Ta₂Ni₃Zn (space group No. 194) by r²SCAN => cell parameter a 4.848 Å, c lattice constant 7.688 Å, ρ 12.81 g/cm³, average nearest-neighbor distance ⟨dNN⟩ 2.481 Å, minimum distance between any two atoms 2.352 Å
Sn₃Ge₈Si (space group No. 156), arsenic dopant on a germanium site (site 4 of 8), 1 in every 24 substituted by OFR2 => calculated electronic gap between occupied and empty levels 0.000 eV
SrCa₂YPt (space group No. 123), neutral yttrium self-interstitial, supercell size: 30 atoms by r²SCAN => maximum host-atom displacement 3.175 Å
IrCo₃Si₂ (space group No. 26), neutral silicon-on-iridium antisite defect, supercell size: 24 atoms by HSE06 => DOS within ~0.4 eV of EF 0.216 states/eV per atom, spin polarisation near the Fermi level 11.82 %, net spin magnetization integrated over the cell 12.25 μB, largest single-site spin moment (m_max) 1.693 μB
ordered Ta₁.₅Nb₁.₅S₄ (space group No. 6) by PET-MAD-S 1.6 (machine-learned potential) => heat of formation -1.3 eV per atom
Mg₃Rh₂Cu (space group No. 123) by PBEsol => V/N 15 Å^3/atom
Sc₂ZrIn (space group No. 139), (100) surface, slab thickness = 10.9 Å by vdW-DF-cx => workfunction 3.5 eV
ordered Cd₀.₇₅Zn₀.₂₅Se₀.₂₅Te₀.₇₅ (space group No. 25), bismuth dopant on a tellurium site (next to 3 Cd and 1 Zn), 1 in every 12 substituted by HSE06 => calculated widest band gap in the vicinity of the Fermi level 0.577 eV, calculated electronic gap between occupied and empty levels 0.313 eV, net spin magnetization integrated over the cell 1 μB, largest single-site spin moment (m_max) 0.224 μB
MgIn₂Se₄ (space group No. 82), germanium dopant on an indium site (site 1 of 2), 1 in every 10 substituted by HSE06 => calculated widest band gap in the vicinity of the Fermi level 1.449 eV, calculated electronic gap between occupied and empty levels 0.446 eV, net spin magnetization integrated over the cell 1 μB, largest single-site spin moment (m_max) 0.152 μB
Ge₂SbSe₃ (space group No. 2), indium dopant on a germanium site (3-fold site), 1 in every 12 substituted by vdW-DF-cx => DOS within ~0.4 eV of EF 0.252 states/eV per atom
ordered CsSrP₀.₅As₀.₅ (space group No. 99), neutral phosphorus-on-arsenic antisite defect, 24-atom cell, chemical potentials of the pure elements by PBEsol => formation enthalpy 0.2 eV
Y₂Sc₂Ge₂N (space group No. 139) by r²SCAN => cell parameter a 4.298 Å, c lattice constant 15.13 Å
K₂Sn₂S₅ (space group No. 15), chlorine dopant on a sulfur site (site 1 of 3), 1 in every 20 substituted by HSE06 => calculated widest band gap in the vicinity of the Fermi level 1.399 eV, calculated electronic gap between occupied and empty levels 0.341 eV, net spin magnetization integrated over the cell 1 μB, largest single-site spin moment (m_max) 0.113 μB; vs experimental value: undoped K2Sn2S5 (monoclinic, C2/c): band gap = 2.36 eV
Hf₂Pt₃S₇Se₃ (space group No. 8) by PET-OMat-S+D3(BJ) (machine-learned potential) => V/N 20 Å^3/atom
Ba₂CoSi₂O₇ (space group No. 113), copper dopant on a cobalt site, 1 in every 4 substituted by DD-PBE0 => calculated electronic gap between occupied and empty levels 4.117 eV, net spin magnetization integrated over the cell 10 μB, largest single-site spin moment (m_max) 2.644 μB
La₂ScTaO₇ (space group No. 74), cadmium dopant on a scandium site, 1 in every 4 substituted by DD-r2SCANH => calculated widest band gap in the vicinity of the Fermi level 3.922 eV, calculated electronic gap between occupied and empty levels 1.387 eV, net spin magnetization integrated over the cell 1 μB, largest single-site spin moment (m_max) 0.324 μB